We ran r²SCAN+rVV10 on orthorhombic Rb2P2S6 (space group Immm, #71) and found that its magnetic moment is 0.00 μB per atom.

When Cu–0.15% In with a grain size of 33 nm and Σ5(100) twist grain boundaries is calculated with PBE segregation energy in McLean's isotherm, the solute retained in the grain interiors is 0.001 at%.

When In2O3 (space group Pbcn) is calculated with r2SCAN, the crystal density is 7.47 g/cm^3, the E_hull (compound itself excluded from the hull) is 39 meV/atom and the cohesive energy (E_coh) is 4.48 eV/atom. In the lab, In2O3 (bcc, Ia-3) shows a density of 7.18 g/cm³. In the lab, In2O3 (cubic, Ia-3) shows a cohesive energy of 2152 kJ/mol (atomization energy at 0 K).

When cubic Pt2La3 (space group Pm-3m, #221) is calculated with r²SCAN+rVV10, the magnetic moment is 0.00 μB per atom.

When Li on Mg's site in Mg10Os4SiH24 (space group I4/m) is calculated with r²SCAN, against HSE06's band edges, the depth of the impurity acceptor level above the top of the valence band is 0.71 eV and the deepest defect energy level (above the VBM or below the CBM, whichever is closer) is 0.71 eV.

When the Au/InP(110) interface with an interlayer of 1 atomic layers of MgS is calculated with PBEsol, the log10 of the density of states at midgap is 13.69 per eV and cm², the work per unit area to separate the interface into two free surfaces is 1.33 J/m² and the Fermi-level pinning factor S is 0.49.

When trigonal CdPbTeO6 (space group P-31c, #163) is calculated with r²SCAN+rVV10, the heat of formation is -1.17 eV/atom.

When orthorhombic Pd2Th (space group Cmcm, #63) is calculated with r2SCAN, the volume per atom is 20.8 A^3/atom.